formula  system  method  remark  ΔE_des [eV]
otherwise clean InP(111)A-(2×2)  reaction H* → H(g) (desorption of a radical) at a surface In atom, next to an unterminated P atom, 1.80 nm² supercell  rev-vdW-DF2//r2SCAN+rVV10  not checked against measurements  1.52
GaAs (110) surface, otherwise clean  reaction C2H5* → C2H5(g) (desorption of a radical) at a surface Ga atom, next to an unterminated As atom, 1.35 nm² supercell  r2SCAN+rVV10  not checked against measurements  1.17
otherwise clean GaAs(111)A-(2×2)  reaction Cl* → Cl(g) (desorption of a radical) at a surface Ga atom, next to an unterminated As atom, 1.66 nm² supercell  HSE06-D3(BJ)//r2SCAN+rVV10  not checked against measurements  2.80